crystal; space group; system; method; remark; result
amorphous-phase Ga2O3; -; "Ga atom (neighbours O at 1.78, 1.80, 1.87 and 1.90 Å; nearest metal Ga at 2.99 Å; 2.41 Å from the defect) at interstitial H (charge +1; as a hydroxyl; nearest metals Ga at 2.4 Å, Ga at 2.4 Å, Ga at 2.8 Å, Ga at 3.0 Å and Ga at 3.3 Å)"; HSE06 ΔSCF on r²SCAN geometries; "not checked against measurements; a learned potential made the glass; without the cell's charged background, about 0.2 eV higher per unit of positive charge"; Ga 2p binding energy relative to the average for gallium in the defect-free film 0.44 eV
nitrided SiO2 layer on the basal faces of 4H-SiC; -; "O atom (bonded to 2 Si at 1.64 to 1.65 Å with an angle of 133°; 1.5 Å from the defect's centre; 0.9 Å into the amorphous SiO2 from the interface at the Si face (0001) of 4H-SiC) at an O vacancy with added H (charge -1; 1.6 Å into the amorphous SiO2 from the interface at the Si face (0001) of 4H-SiC) in a stack"; PBEsol ΔSCF on HSE06 geometries; "atoms' shifts narrowly missed their lab check; one small model of the interface; a lower structure may be missing"; "E_B(O 1s, with defect) − E_B(O 1s, same atom without defect) -0.59 eV; contribution of initial-state effects to the oxygen 1s XPS shift compared with the same atom without the defect -0.48 eV; ΔE_B^final(O 1s), screening term only, vs. the same atom without the defect -0.11 eV"
α-cristobalite SiO2(101) surface with 2.4 OSi(CH3)3 and 2.4 OH groups per nm²; -; "W atom (in a molecule with no bond to the surface; bonded to 4 N) of intact adsorbed W(NtBu)2(NMe2)2, coverage 0.61 per nm²"; r²SCAN+rVV10; one of several forms of this termination; "W-N bond length (min) 1.77 Å; maximum W–N bond length 1.97 Å; vertical offset Δz from the highest non-H atom of the pre-adsorption surface 1.8 Å"
amorphous In-Zn oxide (In:Zn = 2:1); -; metal atom (of those within 4 Å) whose 1s level changes most at interstitial H (charge +1); r²SCAN ΔSCF; "not checked against measurements; a learned potential made the glass; without the cell's charged background, about 0.2 eV higher per unit of positive charge; some sites include a lasting rearrangement of the glass"; "average In 3d chemical shift at 18 indium sites from the mean indium binding energy in the defect-free film 0.08 eV; In 3d binding energy minus its mean value in the defect-free film (minimum over 18 In sites) -0.22 eV; In 3d core-level binding energy shift relative to the In average in the defect-free film (maximum over 18 sites where the atom is In) 0.61 eV; average In 3d binding energy shift of the 11 In atoms coordinated by 5 O, with respect to the In average in the defect-free film 0.15 eV; average In 3d binding energy shift of the 6 In atoms coordinated by 6 O, with respect to the In average in the defect-free film -0.02 eV"
Se1 Zn1; -; V_Se, net spin 1 μB at charge +1 and 0 μB at charge 0; DD-r²SCAN; "one charge is never the lowest (negative U); such values missed their lab check"; reorganisation energy λ for q = 0, starting at the q = +1 equilibrium geometry 1.30 eV
amorphous mixed oxide of indium, gallium and zinc in the atomic proportions 3:1:2; -; "O atom (bonded to 2 In, 1 Ga and 1 Zn; 2.30 Å from the defect) at interstitial H (charge -1; as a hydroxyl; nearest metals Ga at 2.3 Å, In at 2.6 Å, In at 2.8 Å, In at 2.8 Å and Ga at 3.0 Å)"; r2SCAN; "not checked against measurements; a learned potential made the glass; it may ionize in a larger cell; metals trap two of the electrons, and in HSE06 such forms are almost never as stable as charge +1; without the cell's charged background, about 0.2 eV higher per unit of positive charge; with the core hole its sign may differ"; "O 1s binding energy shift in the initial-state approximation, relative to the O mean in the pristine film 0.51 eV; initial-state O 1s core-level binding energy shift relative to the same atom in the defect-free structure -0.16 eV"
one Hf atom on free-standing monolayer GaS with one S vacancy in the upper face; -; -; HSE06+rVV10 on r²SCAN+rVV10 geometries; "not checked against measurements; assumes that the spin changes freely; leaving the opening costs more; a lower state that displaces an atom of the sheet isn't counted"; energy barrier for passing through the monolayer from its lowest-energy site 2.84 eV
Si2N2O; Cmc21; interstitial W, in the lowest form on its migration path; HSE06; "the supercell may bias an open shell's anisotropy; not checked against measurements"; "lowest principal value of the defect elastic dipole, q = +2, Fermi energy at the valence-band maximum (expansion positive) -11.4 eV; intermediate principal value of the elastic dipole tensor (positive = expansive) for charge state +2, Fermi level at the VBM -2.2 eV; largest elastic dipole eigenvalue at charge +2, Fermi energy at the valence-band maximum (positive if the lattice expands) 5.5 eV"
dissociation of adsorbed MoBr4 into MoBr3* and Br* on Si-terminated MoSi2(112) (tetragonal phase) bearing 4.0 N(CH3)2 per nm²; -; 1.24 nm² cell; harmonic transition-state theory on r²SCAN+rVV10//rev-vdW-DF2; "the same calculation in rev-vdW-DF2 missed its lab check on clean surfaces' barriers; the surface itself rearranges; the layer rearranges into a higher form than its reference, and a lower one may exist; the path may rise further; only an estimate, as no saddle converged; may be too fast, as any rise to the separated fragments isn't counted"; base-10 logarithm of the reaction probability per incident gas molecule at 300 °C, if not blocked by the layer -10.5
alpha-quartz GeO2; -; Hf_Ge-V_Ge complex, in its lowest form at each charge; HSE06; "depends on the cell's size; not checked against measurements"; "V_rel (q = -1, E_F = VBM) 1.8 Å³; relaxation volume in charge state -1 with the Fermi level at the conduction band minimum -7.2 Å³"
initially clean α-Al2O3(1-102) surface after adsorption of 1.6 HBr molecules per nm²; -; reaction HBr(g) → HBr(surface, split or whole), 1.22 nm² cell; HSE06//r²SCAN+rVV10; not checked against measurements; "mean differential reaction energy over the range from zero to this coverage -1.77 eV; incremental reaction energy, averaged from 0.8 per nm² up to this coverage -1.78 eV"
ferroelectric LiNbO3; R3c; Er on Li's site; DD-RSH-CAM; -; "shortest Er–O bond length, q = +2 2.18 Å; off-center distance of the Er dopant, charge state +2 0.27 Å; shortest Er–O bond length, q = +1 2.16 Å; off-center distance of the Er dopant, charge state +1 0.24 Å"
hexagonal La2O3; No. 164; Ge_La-Si_La complex, charge +1, spin 1/2, about C1 symmetry, nucleus: La with 7 O at 2.31 to 3.01 Å, 4.88 Å from the atom with the most spin; PBEsol on HSE06 geometries; this charge is never the stable one; integrated spin magnetization in the atom's Voronoi volume 0.006 electrons
amorphous HfO2 with an OH coverage of 6.7 nm⁻²; -; etch step *Hf + *OH + HF(g) + NH3(g) → *Hf-F + H2O(g) + NH3(g) (HF turning OH into H2O, with NH3 as the proton's relay), 1.19 nm² cell; HSE06-D3(BJ)//r²SCAN+rVV10; "not checked against measurements; one patch of a glass that a learned potential made; the product is barely a minimum"; reaction energy to the adsorbed products, referenced to the separated reactants, excluding desorption -1.52 eV
amorphous Ga-Zn-O with Ga:Zn = 2:1; -; "O atom (bonded to 1 Ga and 2 Zn; 3.15 Å from the defect) at an O vacancy with one H 2.3 Å away (charge -1; as H on metal; the missing O was bonded to 2 Ga and 1 Zn; the metals nearest to the vacant site are Zn at 1.2 Å, Ga at 1.7 Å, Ga at 2.5 Å, Ga at 3.0 Å and Ga at 3.1 Å)"; r2SCAN; "not checked against measurements; a learned potential made the glass; metals trap two of the electrons; without the cell's charged background, about 0.2 eV higher per unit of positive charge; with the core hole its sign may differ"; "O 1s binding energy shift in the initial-state approximation, relative to the O mean in the pristine film -0.53 eV; initial-state O 1s core-level binding energy shift relative to the same atom in the defect-free structure -0.19 eV"
aqueous conversion of [Sb(H3SiO4)2(OH)(H2O)] (seesaw, singlet, ligand bound by 2 O, protonated at O ×6) to [Sb(H3SiO4)2(OH)] (trigonal pyramidal, singlet, ligand bound by 2 O, protonated at O ×6); -; "balanced by liquid water; ligand, in any protonation state: silicate"; LC-ωPBE-D3(BJ)/SMD//B3LYP-D4 with no outer waters; not checked against measurements; standard Gibbs free energy change at 25 °C -5.5 kJ mol⁻¹